W5Au in Cmmm by EAM (force field) -> softest optical mode frequency at q = 0 (negative if unstable) 72.48 1/cm
CaLiAs in I4/mmm by HSE06 -> softest optical mode frequency at q = 0 (negative if unstable) 85.11 1/cm
Cs2Sb2STe2Se in P1 by PET-OMAD-S (machine-learned potential) -> softest optical mode frequency at q = 0 (negative if unstable) 17.85 1/cm
Sr2CrNbO6 in C2/m, +3% uniaxial strain along [010] by HSE06 (remark: not the ground state) -> softest optical mode frequency at q = 0 (negative if unstable) -48.85 1/cm
SnGe6C in P3m1, +1.5% [0001] uniaxial strain by PBEsol -> softest optical mode frequency at q = 0 (negative if unstable) 40.67 1/cm
Ruddlesden-Popper Ba2ZrO4 in I4/mmm, (001) in-plane biaxial strain of -4.5%, no out-of-plane cell relaxation by rigid-ion Morse (force field) -> softest optical mode frequency at q = 0 (negative if unstable) 88.94 1/cm
Al3GaN2As2 in Cmm2 by r2SCAN -> softest optical mode frequency at q = 0 (negative if unstable) 115.9 1/cm
CO2 in P42/mnm, P = 6 GPa by r²SCAN+D3(BJ) -> softest optical mode frequency at q = 0 (negative if unstable) 159.6 1/cm
IrAlS in Pmn21 by PBEsol -> softest optical mode frequency at q = 0 (negative if unstable) 93.06 1/cm
NaAl2BiO6 in R3 by MACE-MPA-0 (machine-learned potential) -> softest optical mode frequency at q = 0 (negative if unstable) 162.3 1/cm
Nb5Mo3 in P4/mmm, +2% biaxial strain in the (100) plane by PBEsol -> softest optical mode frequency at q = 0 (negative if unstable) 48.11 1/cm
TiSiO4 in F-43m, -1.5% biaxial strain in the (001) plane by PBEsol -> softest optical mode frequency at q = 0 (negative if unstable) -58.86 1/cm
GaAl3AsSb3 in R3m by HSE06 -> softest optical mode frequency at q = 0 (negative if unstable) 44.10 1/cm
rhombohedral Se in R-3, P = 6 GPa by LDA -> softest optical mode frequency at q = 0 (negative if unstable) 108.1 1/cm
LaTaO4 in Cmc21 by HSE06 -> softest optical mode frequency at q = 0 (negative if unstable) 57.11 1/cm
Ti2SnN in R3m by PET-OMat-S (machine-learned potential) -> softest optical mode frequency at q = 0 (negative if unstable) 108.0 1/cm
Zr3InC in Pm-3m by HSE03 -> softest optical mode frequency at q = 0 (negative if unstable) 132.9 1/cm
CdSb2 in I4122, +1.5% biaxial strain in the (110) plane, other dimensions held by r2SCAN -> softest optical mode frequency at q = 0 (negative if unstable) 38.67 1/cm
hcp Hf in P63/mmc, +1% biaxial strain in the (10-10) plane, other dimensions held by HSE06 -> softest optical mode frequency at q = 0 (negative if unstable) 36.94 1/cm
Ti3Zn2Ga in P4/mmm, biaxially strained by +1.5% in the (001) plane by PET-OMat-S (machine-learned potential) -> softest optical mode frequency at q = 0 (negative if unstable) 102.9 1/cm
Ga4Pb in I4/m by PET-OMat-S (machine-learned potential) -> softest optical mode frequency at q = 0 (negative if unstable) 21.40 1/cm
Y2C electride in R-3m, applied [11-20]–[1-100] shear of +4.5% by PET-OMat-S (machine-learned potential) -> softest optical mode frequency at q = 0 (negative if unstable) 128.6 1/cm
Ba6MgZnSe8 in R32 by r2SCAN -> softest optical mode frequency at q = 0 (negative if unstable) 48.47 1/cm
1T-HfS2 in P-3m1, +0.5% biaxial strain in the (0001) plane by r²SCAN+D3(BJ) -> softest optical mode frequency at q = 0 (negative if unstable) 158.1 1/cm
CsScO2 in P63/mmc by r2SCAN -> softest optical mode frequency at q = 0 (negative if unstable) 49.23 1/cm
TiPt5P in P4/mmm, applied [110]–[001] shear of +2.25% by HSE06 -> softest optical mode frequency at q = 0 (negative if unstable) 71.35 1/cm
CaMg5Se6 in C2/m, biaxially strained by -0.5% in the (100) plane by r2SCAN -> softest optical mode frequency at q = 0 (negative if unstable) 96.39 1/cm, average ε∞ 5.692, n∞ (orientational average) 2.386
thortveitite-type Lu2Si2O7, biaxially strained by -1.5% in the (100) plane by r2SCAN -> softest optical mode frequency at q = 0 (negative if unstable) 89.32 1/cm, average ε∞ 3.120, n∞ (orientational average) 1.766 [experimental value: Lu2Si2O7 (C2/m): refractive index = 1.74 (Ce-doped)]
AsTe2 in C2/m by PET-OMat-S (machine-learned potential) -> softest optical mode frequency at q = 0 (negative if unstable) -36.54 1/cm
CaZrHf2O7 in C2, biaxially strained by +1% in the (001) plane by PET-MAD-S 1.6 (machine-learned potential) -> softest optical mode frequency at q = 0 (negative if unstable) 46.55 1/cm
SrCaBi2O6 in R3, -1.5% biaxial strain in the (10-10) plane by PBEsol -> softest optical mode frequency at q = 0 (negative if unstable) 93.51 1/cm, average ε∞ 5.138, n∞ (orientational average) 2.267
In2BiSbSe4 in P2/m, biaxially strained by +1.6% in the (001) plane by PBEsol -> softest optical mode frequency at q = 0 (negative if unstable) 30.24 1/cm